compound; symmetry; method; incompressibility [GPa]
LaBr2I; Cmcm; DFT (PBEsol); 16